DFT results

Formula; Symmetry; System; Theory; Remark; Result; expt.
CdSe; F-43m; on the lattice of CdS; GLLB-SC; -; hole mass (harmonic mean over directions) 0.247 m_e; unstrained CdSe (wurtzite, P63mc): hole mass 0.63 m_e (density-of-states, valence band v1)
cubic ZnS; -; -0.8% uniaxial strain along [001]; SCAN; -; hole mass (harmonic mean over directions) 0.392 m_e; unstrained ZnS (zincblende, F-43m): hole mass 0.59 m_e (300 K)
SnGe3SSe3; Pm; -; rev-vdW-DF2; -; hole mass (harmonic mean over directions) 0.303 m_e; -
ZnPbSeTe; P3m1; -; DFT (PBE); -; hole mass (harmonic mean over directions) 0.493 m_e; -
rorisite (CaFCl); P4/nmm; +3.6% biaxial strain in the (100) plane; revPBE; doubtful; hole mass (harmonic mean over directions) 6.245 m_e; -
AlB3N4; Pmm2; at 3 GPa; vdW-DF2; doubtful; hole mass (harmonic mean over directions) 1.198 m_e; -
GeSi5N8; Pm; -1% uniaxial strain along [010]; DFT (PBEsol); -; "hole mass (harmonic mean over directions) 1.117 m_e; energy relative to the unstrained cell 1.654 meV/atom; uniaxial stress, positive in tension -4.805 GPa"; -
ZnMgO2; R-3m; +1.5% biaxial strain in the (0001) plane; DFT (PBE); -; "hole mass (harmonic mean over directions) 1.183 m_e; energy relative to the unstrained cell 4.316 meV/atom; mean in-plane stress, positive in tension 4.798 GPa"; -
Cd4SeTe3; Cm; +2.4% biaxial strain in the (100) plane, other dimensions held; DFT (PBE); -; "hole mass (harmonic mean over directions) 0.121 m_e; energy relative to the unstrained cell 9.532 meV/atom; mean in-plane stress, positive in tension 1.870 GPa"; -
ZnCd2MgS4; I-4; -; DFT (PBE); -; "hole mass (harmonic mean over directions) 0.421 m_e; shear modulus (Hill average) 21.06 GPa; Young's modulus (Hill average) 56.34 GPa; elastic constant C11 74.36 GPa; elastic constant C12 49.82 GPa"; -
ZrTiPb2O6; P4/mcc; -; PBE+U; -; hole mass (harmonic mean over directions) 0.486 m_e; -
ZrHfSrBaO6; F-43m; -; SCAN; doubtful; hole mass (harmonic mean over directions) 1.261 m_e; -
SbNbTe5; Pm; -; DFT (PBEsol); -; hole mass (harmonic mean over directions) 0.406 m_e; -
Ti2PbSrO6; Imm2; -; DFT (PBE); doubtful; hole mass (harmonic mean over directions) 1.484 m_e; -
Sn2SSe3; C2/m; +2% biaxial strain in the (100) plane; PBEsol+D3; doubtful: the gap is so narrow that the bands may be inverted; hole mass (harmonic mean over directions) 0.557 m_e; -
Hf3PbSr2O9; P4/mmm; +2.4% shear strain between [100] and [001]; DFT (PBE); -; "hole mass (harmonic mean over directions) 1.671 m_e; energy relative to the unstrained cell 1.995 meV/atom; shear stress 1.878 GPa"; -
NbLaBa2O6; C2/m; -2.4% biaxial strain in the (001) plane; DFT (PBEsol); -; "hole mass (harmonic mean over directions) 2.267 m_e; energy relative to the unstrained cell 9.928 meV/atom; mean in-plane stress, positive in tension -4.257 GPa"; -
Mg2IBr3; -; sheet; GLLB-SC; -; hole mass (harmonic mean over directions) 0.566 m_e; -
Al4CdMgO8; F-43m; on the lattice of MgZnAl4O8; DFT (PBE); -; hole mass (harmonic mean over directions) 1.112 m_e; -
reidite (ZrSiO4); I4_1/a; +2% biaxial strain in the (100) plane; DFT (PBEsol); -; "hole mass (harmonic mean over directions) 1.395 m_e; energy relative to the unstrained cell 8.625 meV/atom; mean in-plane stress, positive in tension 7.142 GPa"; -
SnPbCs2I6; P4/mmm; -; DFT (PBE); -; hole mass (harmonic mean over directions) 0.069 m_e; -
YLaGeI2; -; nanosheet, -0.75% biaxial strain in its plane; r2SCAN meta-GGA; -; "hole mass (harmonic mean over directions) 0.532 m_e; energy relative to the unstrained cell 1.113 meV/atom; mean in-plane stress, positive in tension -0.659 N/m"; -
cubic SnK2Br6; -; +1.6% biaxial strain in the (001) plane, other dimensions held; r2SCAN meta-GGA; doubtful; hole mass (harmonic mean over directions) 1.192 m_e; -
W2TeO9; Cmmm; +4.5% shear strain between [100] and [001]; DFT-LDA; -; hole mass (harmonic mean over directions) 1.681 m_e; -